N₃O₉Y in P2₁/c was studied in derived from G₀W₀@HSE06, where its ΔEg (G₀W₀ − HSE06) equals 2.53 eV.